With rev-vdW-DF2, we obtain for an ordered monolayer of the thiol C6H6S (R-SH → RS* + H*, R = phenyl, H* on a surface anion) on bare rutile TiO2(110) (3.49 molecules per nm², 2 per cell) (remark: sensitive to the slab's thickness; protons moved, so the layer isn't quite the equation's product) an average number of bonds to the surface of 1 per molecule and a mean bond length between adsorbate S and surface Ti of 2.65 Å.
With rev-vdW-DF2, we obtain for an ordered monolayer of the thiol C6HF5S (R-SH → RS* + H*, R = pentafluorophenyl, H* on a surface anion) on adsorbate-free wurtzite-structure ZnO(10-10) (coverage 3.98 molecules nm⁻², 2 per surface cell) an average number of bonds to the surface of 1.5 per molecule and a mean bond length between adsorbate S and surface Zn of 2.37 Å.
With rev-vdW-DF2, we obtain for an ordered monolayer of the thiol C6H6S (R-SH → RS* + ½ H2, R = phenyl) on Ta-terminated (0001) face of θ-TaN (coverage 3.36 molecules nm⁻², 1 per surface cell) (remark: a ring has leant over, and binds through its carbons) an average number of bonds to the surface of 8 per molecule, a mean bond length between adsorbate C and surface Ta of 2.35 Å and a mean bond length between adsorbate S and surface Ta of 2.54 Å.
With rev-vdW-DF2, we obtain for an ordered monolayer of the thiol C6H6S (R-SH → RS* + H*, R = phenyl, H* on a surface anion) on clean (10-10) facet of AlN (coverage 3.24 molecules nm⁻², 1 per surface cell) an average number of bonds to the surface of 2 per molecule and a mean bond length between adsorbate S and surface Al of 2.48 Å.